compound	system	theory	remark	σ(E_f,min + Em,LR) over samples, q = +1 [eV]
interstitial H in amorphous In-Zn oxide (In:Zn = 1:3)	Fermi level at the conduction band minimum, against ½H2	HSE06 (relaxed in HSE06)	a learned potential made the glass; the activation energy is too high, to judge by measurements	0.13